DFT-r2SCAN predicts that an O atom (bonded to 1 Ga and 2 Zn; 2.93 Å from the defect) at an O vacancy (charge 0; the missing O was bonded to 2 Ga and 1 Zn; nearest metals In at 2.1 Å, Zn at 2.1 Å, Ga at 2.2 Å, Ga at 2.9 Å and In at 3.2 Å) in InGaZnO4 in the amorphous phase (remark: such values missed their lab check; a learned potential made the glass) has a ¹⁷O QCC (C_Q) of 5.44 MHz and a quadrupole asymmetry parameter η of 0.67.
HSE06 on r2SCAN geometries predicts that an O atom (neighbours In at 2.10 Å (which has 5 O), In at 2.10 Å (5 O), In at 2.10 Å (5 O); 3.16 Å from the defect) at an O vacancy (charge +2; the missing O was bonded to 3 In; nearest metals In at 2.1 Å, In at 2.1 Å, In at 2.3 Å, In at 3.5 Å and In at 3.6 Å) in In2O3 in the amorphous phase (remark: such values missed their lab check; a learned potential made the glass; includes a lasting rearrangement of the glass) has a ¹⁷O QCC (C_Q) of 6.50 MHz and a quadrupole asymmetry parameter η of 0.29.
r2SCAN with semicore states gives an O atom (bonded to 1 Ga and 3 Zn at 1.87 to 2.15 Å) in amorphous InGaZnO_x (In/Ga/Zn molar ratio 1/3/2) (non-defective cell, melt-quench realization 1) (remark: such values missed their lab check; a learned potential made the glass) a ¹⁷O QCC (C_Q) of -3.04 MHz.